First-principles data

V2MnO6 (space group Pbcn) was studied in derived from displacements and Berry phases for the dielectric response (r2SCAN+U), where its mean polar phonon frequency equals 250 1/cm.
Within derived from displacements and Berry phases for the dielectric response (r2SCAN+U), Gd2CuTiO6 (space group P21/c) is found to have a mean polar phonon frequency of 33 1/cm.
Gd2O3 (space group C2/m) was studied in derived from displacements and Berry phases for the dielectric response (r2SCAN), where its mean polar phonon frequency equals 129 1/cm.
Within derived from displacements and Berry phases for the dielectric response (r2SCAN), Ru2SrO6 (space group P-31m) is found to have a mean polar phonon frequency of 220 1/cm.
TaTiFeO6 (space group P42nm) was studied in derived from displacements and Berry phases for the dielectric response (r2SCAN+U), where its mean polar phonon frequency equals 211 1/cm.
Within derived from displacements and Berry phases for the dielectric response (r2SCAN+rVV10), MnMgS2 (space group Pmn21) is found to have a mean polar phonon frequency of 281 1/cm.
Within derived from displacements and Berry phases for the dielectric response (r2SCAN), Gd5Sc3O12 (space group I212121) is found to have a mean polar phonon frequency of 263 1/cm.
RuYO4 (space group P21/c) was studied in derived from displacements and Berry phases for the dielectric response (r2SCAN), where its mean polar phonon frequency equals 197 1/cm.
FeV3O8 (space group Amm2) was studied in derived from displacements and Berry phases for the dielectric response (r2SCAN+U), where its mean polar phonon frequency equals 270 1/cm.
Within derived from displacements and Berry phases for the dielectric response (r2SCAN+U), CrNa4SbO6 (space group C2) is found to have a mean polar phonon frequency of 236 1/cm.
Fe2BiSbO6 (space group R3) was studied in derived from displacements and Berry phases for the dielectric response (r2SCAN+U), where its mean polar phonon frequency equals 193 1/cm.
NbTi6Gd9O28 (space group Pm) was studied in derived from displacements and Berry phases for the dielectric response (r2SCAN), where its mean polar phonon frequency equals 101 1/cm.
hexagonal FeYO3 (space group P63cm) was studied in derived from displacements and Berry phases for the dielectric response (r2SCAN+U), where its mean polar phonon frequency equals 307 1/cm.
VThO3 (space group Pnma) was studied in derived from displacements and Berry phases for the dielectric response (r2SCAN+U), where its mean polar phonon frequency equals 161 1/cm.